With GFN1-xTB (tight binding), we obtain for In2GaN3 (Cmc21) a volume of 15.7 Å³ per atom.